clean Ag(111), reaction H2 → H* + H* (dissociative adsorption), 1.15 nm² cell
functional: transition-state theory on rev-vdW-DF2//r2SCAN+rVV10
remark: r2SCAN+rVV10 missed its lab check on barriers
log10 of the rate of crossing the barrier in s⁻¹ (from the gas at 1 Torr, per free site, 100 °C): -10.1
log10 of the rate of crossing the barrier in s⁻¹ (from the gas at 1 Torr, per free site, 200 °C): -7.0
log10 of the rate of crossing the barrier in s⁻¹ (from the gas at 1 Torr, per free site, 300 °C): -5.0
log10 of the rate of crossing the barrier in s⁻¹ (from the gas at 1 Torr, per free site, 400 °C): -3.6

Ge(111) with a single hydrogen atom chemisorbed on each first-layer germanium atom, etch step (*Ge)GeH2(OH) + HCl(g) → *GeH + GeH2Cl(OH)(g) (HCl breaking the last Ge-Ge back bond), 1.25 nm² cell
functional: transition-state theory on RPBE//r2SCAN+rVV10
remark: r2SCAN+rVV10 missed its lab check on barriers
log10 of the rate of crossing the barrier in s⁻¹ (from the gas at 1 Torr, per free site, 25 °C): -24.7
log10 of the rate of crossing the barrier in s⁻¹ (from the gas at 1 Torr, per free site, 250 °C): -13.0
log10 of the rate of crossing the barrier in s⁻¹ (from the gas at 1 Torr, per free site, 600 °C): -6.6
log10 of the rate constant of crossing the barrier in s⁻¹ (from the adsorbed state, 25 °C): -16.7

bare α-Al2O3(0001), reaction SiH4 → SiH3* + H* (dissociative adsorption), 1.37 nm² cell
functional: transition-state theory on RPBE//r2SCAN+rVV10
remark: r2SCAN+rVV10 missed its lab check on barriers; other bonds change too
log10 of the rate of crossing the barrier in s⁻¹ (from the gas at 1 Torr, per free site, 100 °C): -4.9
log10 of the rate of crossing the barrier in s⁻¹ (from the gas at 1 Torr, per free site, 200 °C): -3.4
log10 of the rate of crossing the barrier in s⁻¹ (from the gas at 1 Torr, per free site, 300 °C): -2.5
log10 of the rate of crossing the barrier in s⁻¹ (from the gas at 1 Torr, per free site, 400 °C): -1.8

clean GaAs(001)-β2(2×4), reaction Sb(CH3)3(g) → Sb(CH3)2* + CH3* (dissociative adsorption; Sb(CH3)2 goes to the As atom and CH3 to the Ga atom) at a threefold atom at the trench's edge and the dimer atom that it bears (bare Ga and bare As), 2.55 nm² cell
functional: transition-state theory on HSE06-D3(BJ)//r2SCAN+rVV10
remark: r2SCAN+rVV10 missed its lab check on barriers; a higher saddle may lie on the way; a lower path may exist
log10 of the rate of crossing the barrier in s⁻¹ (from the gas at 1 Torr, per free site, 400 °C): -3.3
log10 of the rate of crossing the barrier in s⁻¹ (from the gas at 1 Torr, per free site, 550 °C): -2.6
log10 of the rate of crossing the barrier in s⁻¹ (from the gas at 1 Torr, per free site, 700 °C): -2.1
log10 of the rate constant of crossing the barrier in s⁻¹ (from the adsorbed state, 400 °C): -2.0
log10 of the rate constant of crossing the barrier in s⁻¹ (from the adsorbed state, 550 °C): 0.6
log10 of the rate constant of crossing the barrier in s⁻¹ (from the adsorbed state, 700 °C): 2.4

Si0.5Ge0.5(100)-p(2×2) buckled-dimer surface, no adsorbates, etch step CH2F2(g) → CH2F (on 1 Ge) + F (on 1 Si) (CH2F2 breaking its C-F bond), 1.22 nm² cell
functional: transition-state theory on r2SCAN+rVV10
remark: not checked against measurements; one random arrangement of the alloy
log10 of the rate of crossing the barrier in s⁻¹ (from the gas at 1 Torr, per free site, 25 °C): 1.9
log10 of the rate of crossing the barrier in s⁻¹ (from the gas at 1 Torr, per free site, 250 °C): 1.7
log10 of the rate of crossing the barrier in s⁻¹ (from the gas at 1 Torr, per free site, 600 °C): 1.9
log10 of the rate constant of crossing the barrier in s⁻¹ (from the adsorbed state, 25 °C): 7.9
log10 of the rate constant of crossing the barrier in s⁻¹ (from the adsorbed state, 250 °C): 9.4
log10 of the rate constant of crossing the barrier in s⁻¹ (from the adsorbed state, 600 °C): 10.2

α-cristobalite SiO2(101) with 4.9 single silanols per nm², reaction O-MoCl4* + H2O2 → O-MoCl3(OOH)* + HCl (co-reactant's ligand exchange; following O-H* + MoCl5 → O-MoCl4* + HCl; the grafted Mo is bonded to one O of the surface), 1.63 nm² cell
functional: transition-state theory on r2SCAN+rVV10
remark: this method missed its lab check on barriers; a lower path may exist; the products lie above the transition state; the saddle may be that of another motion
log10 of the rate of crossing the barrier in s⁻¹ (from the gas at 1 Torr, per free site, 200 °C): 4.9
log10 of the rate of crossing the barrier in s⁻¹ (from the gas at 1 Torr, per free site, 300 °C): 4.3
log10 of the rate of crossing the barrier in s⁻¹ (from the gas at 1 Torr, per free site, 400 °C): 3.9
log10 of the rate constant of crossing the barrier in s⁻¹ (from the adsorbed state, 100 °C): 3.6
log10 of the rate constant of crossing the barrier in s⁻¹ (from the adsorbed state, 200 °C): 5.8
log10 of the rate constant of crossing the barrier in s⁻¹ (from the adsorbed state, 300 °C): 7.2

β-Si3N4(0001) with 6.0 NH2 and 6.0 NH per nm², reaction N-SiH2(NEt2)* + NH2 → N-SiH2(NEtCHMe)* + NH3 (hydrogen abstraction by a radical; following N-H* + SiH2(NEt2)2 → N-SiH2(NEt2)* + HNEt2; the grafted Si is bonded to one NH of the surface), 1.50 nm² cell
functional: transition-state theory on RPBE//r2SCAN+rVV10
remark: not checked against measurements
log10 of the rate of crossing the barrier in s⁻¹ (from the gas at 1 Torr, per free site, 100 °C): 4.4
log10 of the rate of crossing the barrier in s⁻¹ (from the gas at 1 Torr, per free site, 200 °C): 4.3
log10 of the rate of crossing the barrier in s⁻¹ (from the gas at 1 Torr, per free site, 300 °C): 4.2
log10 of the rate of crossing the barrier in s⁻¹ (from the gas at 1 Torr, per free site, 400 °C): 4.2

otherwise H-terminated diamond (111) surface, reaction H2O(g) → OH* + H* (dissociative adsorption) at two neighbouring top atoms (bare C and bare C), 0.88 nm² cell
functional: transition-state theory on rev-vdW-DF2//r2SCAN+rVV10
remark: r2SCAN+rVV10 missed its lab check on barriers; a spin crossing wasn't calculated; a structure isn't fully relaxed; its electronic state is in doubt
log10 of the rate of crossing the barrier in s⁻¹ (from the gas at 1 Torr, per free site, 700 °C): 3.7
log10 of the rate of crossing the barrier in s⁻¹ (from the gas at 1 Torr, per free site, 900 °C): 3.7
log10 of the rate of crossing the barrier in s⁻¹ (from the gas at 1 Torr, per free site, 1100 °C): 3.8
log10 of the rate constant of crossing the barrier in s⁻¹ (from the adsorbed state, 700 °C): 10.9

hydroxylated MgO(111) with 13.1 bridging OH groups nm⁻², reaction O-H* + TiCl4 → O-TiCl3* + HCl (first ligand exchange), 0.91 nm² cell
functional: transition-state theory on r2SCAN+rVV10
remark: this method missed its lab check on barriers; a lower path may exist; the path was followed in a higher electronic state; the saddle may be that of another motion
log10 of the rate of crossing the barrier in s⁻¹ (from the gas at 1 Torr, per free site, 300 °C): 4.1
log10 of the rate of crossing the barrier in s⁻¹ (from the gas at 1 Torr, per free site, 400 °C): 3.8
log10 of the rate constant of crossing the barrier in s⁻¹ (from an intermediate, 100 °C): 8.9
log10 of the rate constant of crossing the barrier in s⁻¹ (from an intermediate, 200 °C): 9.5
log10 of the rate constant of crossing the barrier in s⁻¹ (from an intermediate, 300 °C): 10.0
log10 of the rate constant of crossing the barrier in s⁻¹ (from an intermediate, 400 °C): 10.3

4H-SiC(000-1) fully terminated with F, one per surface C atom, etch step F(g) → F (on its neighbour Si), with the surface's C-Si parted (the first reaction of F• near the C-Si back bond of (*Si)3CF), 0.98 nm² cell
functional: transition-state theory on r2SCAN+rVV10
remark: this method missed its lab check on barriers; another bond may react more easily; on the hexagonally stacked one of this polytype's two terraces; semilocal DFT tends to lower or remove radicals' barriers
log10 of the rate of crossing the barrier in s⁻¹ (from the gas at 1 Torr, per free site, 25 °C): 5.0
log10 of the rate of crossing the barrier in s⁻¹ (from the gas at 1 Torr, per free site, 250 °C): 4.7
log10 of the rate of crossing the barrier in s⁻¹ (from the gas at 1 Torr, per free site, 600 °C): 4.6
log10 of the rate constant of crossing the barrier in s⁻¹ (from the adsorbed state, 25 °C): 11.0

hydroxyl-terminated β-Ga2O3(010), 5.8 terminal OH and 5.8 bridging OH per nm², reaction O-GaEt2* + N2O → O-GaEt(OEt)* + N2 (oxidant's insertion; following O-H* + GaEt3 → O-GaEt2* + C2H6; the grafted Ga is bonded to one O and one OH of the surface), 1.37 nm² cell
functional: transition-state theory on ωB97M-V//r2SCAN+rVV10
remark: not checked against measurements
log10 of the rate of crossing the barrier in s⁻¹ (from the gas at 1 Torr, per free site, 100 °C): -24.6
log10 of the rate of crossing the barrier in s⁻¹ (from the gas at 1 Torr, per free site, 200 °C): -18.7
log10 of the rate of crossing the barrier in s⁻¹ (from the gas at 1 Torr, per free site, 300 °C): -14.9
log10 of the rate of crossing the barrier in s⁻¹ (from the gas at 1 Torr, per free site, 400 °C): -12.1
log10 of the rate constant of crossing the barrier in s⁻¹ (from the adsorbed state, 100 °C): -19.9
log10 of the rate constant of crossing the barrier in s⁻¹ (from the adsorbed state, 200 °C): -13.0

clean GaSb(110), etch step *GaF + HF(g) → *GaF-F + H (on 1 Sb), where F is shared with Ga (HF splitting its H-F bond; once the site has reacted with 1 HF), 1.58 nm² cell
functional: transition-state theory on rev-vdW-DF2//r2SCAN+rVV10
remark: not checked against measurements
log10 of the rate of crossing the barrier in s⁻¹ (from the gas at 1 Torr, per free site, 250 °C): 3.5
log10 of the rate of crossing the barrier in s⁻¹ (from the gas at 1 Torr, per free site, 600 °C): 3.2
log10 of the rate constant of crossing the barrier in s⁻¹ (from the adsorbed state, 25 °C): 2.5
log10 of the rate constant of crossing the barrier in s⁻¹ (from the adsorbed state, 250 °C): 6.9
log10 of the rate constant of crossing the barrier in s⁻¹ (from the adsorbed state, 600 °C): 9.4

F-terminated Si(100)-(2×1) (one F per dimer atom), etch step (*Si)2(*SiF)SiF + Cl2(g) → (*Si)2SiClF + *SiClF (Cl2 breaking the Si-Si dimer bond), 1.18 nm² cell
functional: transition-state theory on r2SCAN+rVV10
remark: this method missed its lab check on barriers; a lower path may exist; for an etchant aimed at that atom, though a free one may go elsewhere
log10 of the rate of crossing the barrier in s⁻¹ (from the gas at 1 Torr, per free site, 25 °C): -0.2
log10 of the rate of crossing the barrier in s⁻¹ (from the gas at 1 Torr, per free site, 250 °C): 1.0
log10 of the rate of crossing the barrier in s⁻¹ (from the gas at 1 Torr, per free site, 600 °C): 1.7
log10 of the rate constant of crossing the barrier in s⁻¹ (from the adsorbed state, 25 °C): 6.0
log10 of the rate constant of crossing the barrier in s⁻¹ (from the adsorbed state, 250 °C): 8.4

α-AlF3(01-12) at its fivefold site, ligand transfer F* + SOCl2 → Cl* + SOFCl, which hands Cl to a top Al atom (originally bonded to 5 F), 1.92 nm² cell
functional: transition-state theory on r2SCAN+rVV10
remark: this method missed its lab check on barriers; a higher saddle may lie on the way; a lower path may exist; the barrier may be largely the molecule's release from another site; the products lie above the transition state
log10 of the rate of crossing the barrier in s⁻¹ (from the gas at 1 Torr, per free site, 350 °C): -0.4
log10 of the rate constant of crossing the barrier in s⁻¹ (from the adsorbed state, 150 °C): -5.6
log10 of the rate constant of crossing the barrier in s⁻¹ (from the adsorbed state, 250 °C): -2.0
log10 of the rate constant of crossing the barrier in s⁻¹ (from the adsorbed state, 350 °C): 0.5

clean InAs (110) facet, reaction H2S(g) → SH* + H* (dissociative adsorption; SH goes to the In atom and H to the As atom) at two bonded surface atoms (bare In and bare As), 1.57 nm² cell
functional: transition-state theory on r2SCAN+rVV10
remark: this method missed its lab check on barriers
log10 of the rate of crossing the barrier in s⁻¹ (from the gas at 1 Torr, per free site, 400 °C): 1.1
log10 of the rate of crossing the barrier in s⁻¹ (from the gas at 1 Torr, per free site, 550 °C): 1.4
log10 of the rate of crossing the barrier in s⁻¹ (from the gas at 1 Torr, per free site, 700 °C): 1.7
log10 of the rate constant of crossing the barrier in s⁻¹ (from the adsorbed state, 400 °C): 6.0
log10 of the rate constant of crossing the barrier in s⁻¹ (from the adsorbed state, 550 °C): 7.3
log10 of the rate constant of crossing the barrier in s⁻¹ (from the adsorbed state, 700 °C): 8.1

hydroxylated monoclinic HfO2(-111), with 2.3 terminal OH and 2.3 bridging OH per nm², reaction O-H* + Ge2H6 → O-GeH3* + GeH4 (first ligand exchange; GeH3 = germyl), 1.31 nm² cell
functional: transition-state theory on RPBE//r2SCAN+rVV10
remark: r2SCAN+rVV10 missed its lab check on barriers
log10 of the rate of crossing the barrier in s⁻¹ (from the gas at 1 Torr, per free site, 100 °C): -21.2
log10 of the rate of crossing the barrier in s⁻¹ (from the gas at 1 Torr, per free site, 200 °C): -16.7
log10 of the rate of crossing the barrier in s⁻¹ (from the gas at 1 Torr, per free site, 300 °C): -13.7
log10 of the rate of crossing the barrier in s⁻¹ (from the gas at 1 Torr, per free site, 400 °C): -11.5

otherwise uncovered (11-20) surface of GaN, reaction NH3(g) + C2H5* → NH2* + C2H6(g) (exchange with a surface group; the molecule's H atom bonds to the surface group's C atom, and the rest of the molecule stays on the surface) at a surface Ga atom, a neighbouring N bears H, 1.14 nm² cell
functional: transition-state theory on RPBE//r2SCAN+rVV10
remark: not checked against measurements; the barrier may be largely the molecule's release from another site
log10 of the rate of crossing the barrier in s⁻¹ (from the gas at 1 Torr, per free site, 700 °C): -1.3
log10 of the rate of crossing the barrier in s⁻¹ (from the gas at 1 Torr, per free site, 900 °C): -0.6
log10 of the rate of crossing the barrier in s⁻¹ (from the gas at 1 Torr, per free site, 1100 °C): -0.1
log10 of the rate constant of crossing the barrier in s⁻¹ (from the adsorbed state, 700 °C): 3.9

amorphous-state AlOF, ligand transfer F* + Zn(CH3)2 → CH3* + ZnF(CH3), which hands CH3 to a top Al atom (originally bonded to 4 F and 2 O), 1.39 nm² cell
functional: transition-state theory on RPBE//r2SCAN+rVV10
remark: r2SCAN+rVV10 missed its lab check on barriers; a higher saddle may lie on the way; a lower path may exist; one site of one small amorphous model; the barrier may be largely the molecule's release from another site; the starting site has a lower form
log10 of the rate of crossing the barrier in s⁻¹ (from the gas at 1 Torr, per free site, 150 °C): -21.0
log10 of the rate of crossing the barrier in s⁻¹ (from the gas at 1 Torr, per free site, 250 °C): -16.9
log10 of the rate of crossing the barrier in s⁻¹ (from the gas at 1 Torr, per free site, 350 °C): -14.1

bare β-Mo2N(001), etch step CH3F(g) → CH3 (on 1 Mo) + F (on 1 Mo) (CH3F breaking its C-F bond), 1.44 nm² cell
functional: transition-state theory on r2SCAN+rVV10
remark: not checked against measurements; its electronic state is in doubt; r2SCAN+rVV10's magnetism here may be an artefact; the surface is metastable, as it has a lower form
log10 of the rate of crossing the barrier in s⁻¹ (from the gas at 1 Torr, per free site, 25 °C): 0.6
log10 of the rate of crossing the barrier in s⁻¹ (from the gas at 1 Torr, per free site, 250 °C): 1.8
log10 of the rate of crossing the barrier in s⁻¹ (from the gas at 1 Torr, per free site, 600 °C): 2.7
log10 of the rate constant of crossing the barrier in s⁻¹ (from the adsorbed state, 25 °C): 2.2
log10 of the rate constant of crossing the barrier in s⁻¹ (from the adsorbed state, 250 °C): 7.1
log10 of the rate constant of crossing the barrier in s⁻¹ (from the adsorbed state, 600 °C): 9.8

hydroxylated In2O3 (bixbyite) (111), 3.4 bridging OH/nm^2, reaction OH* + NH3 → NH2* + H2O (surface group's replacement), 1.78 nm² cell
functional: transition-state theory on rev-vdW-DF2//r2SCAN+rVV10
remark: not checked against measurements; the barrier may be largely the molecule's release from another site; the products lie above the transition state
log10 of the rate of crossing the barrier in s⁻¹ (from the gas at 1 Torr, per free site, 200 °C): 1.2
log10 of the rate of crossing the barrier in s⁻¹ (from the gas at 1 Torr, per free site, 300 °C): 1.3
log10 of the rate of crossing the barrier in s⁻¹ (from the gas at 1 Torr, per free site, 400 °C): 1.4
log10 of the rate constant of crossing the barrier in s⁻¹ (from the adsorbed state, 100 °C): -0.2
log10 of the rate constant of crossing the barrier in s⁻¹ (from the adsorbed state, 200 °C): 2.6
log10 of the rate constant of crossing the barrier in s⁻¹ (from the adsorbed state, 300 °C): 4.3

clean InN(10-10), reaction N2H4(g) → NH2* + NH2* (dissociative adsorption; NH2 goes to the N atom and NH2 to the In atom) at two bonded surface atoms (bare In and bare N), 1.61 nm² cell
functional: transition-state theory on RPBE//r2SCAN+rVV10
remark: r2SCAN+rVV10 missed its lab check on barriers; a higher saddle may lie on the way
log10 of the rate of crossing the barrier in s⁻¹ (from the gas at 1 Torr, per free site, 550 °C): -6.8
log10 of the rate of crossing the barrier in s⁻¹ (from the gas at 1 Torr, per free site, 700 °C): -5.0
log10 of the rate constant of crossing the barrier in s⁻¹ (from the adsorbed state, 400 °C): -4.5
log10 of the rate constant of crossing the barrier in s⁻¹ (from the adsorbed state, 550 °C): -0.6
log10 of the rate constant of crossing the barrier in s⁻¹ (from the adsorbed state, 700 °C): 2.0

LaF3(0001) surface, ligand transfer F* + SiI4 → I* + SiFI3, which hands I to a top La atom (originally bonded to 9 F), 1.33 nm² cell
functional: transition-state theory on rev-vdW-DF2//r2SCAN+rVV10
remark: r2SCAN+rVV10 missed its lab check on barriers; other bonds change too
log10 of the rate of crossing the barrier in s⁻¹ (from the gas at 1 Torr, per free site, 150 °C): 0.5
log10 of the rate of crossing the barrier in s⁻¹ (from the gas at 1 Torr, per free site, 250 °C): 0.4
log10 of the rate of crossing the barrier in s⁻¹ (from the gas at 1 Torr, per free site, 350 °C): 0.4
log10 of the rate constant of crossing the barrier in s⁻¹ (from the adsorbed state, 150 °C): 6.6
log10 of the rate constant of crossing the barrier in s⁻¹ (from the adsorbed state, 250 °C): 7.7
log10 of the rate constant of crossing the barrier in s⁻¹ (from the adsorbed state, 350 °C): 8.5

clean GaAs(110), reaction AsH3(g) → AsH2* + H* (dissociative adsorption; AsH2 goes to the Al atom and H to the As atom) at two bonded surface atoms (bare Al and bare As), 1.35 nm² cell
functional: transition-state theory on RPBE//r2SCAN+rVV10
remark: r2SCAN+rVV10 missed its lab check on barriers; a higher saddle may lie on the way
log10 of the rate of crossing the barrier in s⁻¹ (from the gas at 1 Torr, per free site, 400 °C): -3.2
log10 of the rate of crossing the barrier in s⁻¹ (from the gas at 1 Torr, per free site, 550 °C): -2.1
log10 of the rate of crossing the barrier in s⁻¹ (from the gas at 1 Torr, per free site, 700 °C): -1.2

HfF4(100) surface, ligand transfer F* + SiCl4 → Cl* + SiFCl3, which hands Cl to a top Hf atom (originally bonded to 6 F; already with 1 Cl in place of as many F), 1.52 nm² cell
functional: transition-state theory on r2SCAN+rVV10
remark: this method missed its lab check on barriers
log10 of the rate of crossing the barrier in s⁻¹ (from the gas at 1 Torr, per free site, 150 °C): -3.9
log10 of the rate of crossing the barrier in s⁻¹ (from the gas at 1 Torr, per free site, 250 °C): -3.1
log10 of the rate of crossing the barrier in s⁻¹ (from the gas at 1 Torr, per free site, 350 °C): -2.6
log10 of the rate constant of crossing the barrier in s⁻¹ (from the adsorbed state, 150 °C): 1.3
log10 of the rate constant of crossing the barrier in s⁻¹ (from the adsorbed state, 250 °C): 3.2
log10 of the rate constant of crossing the barrier in s⁻¹ (from the adsorbed state, 350 °C): 4.6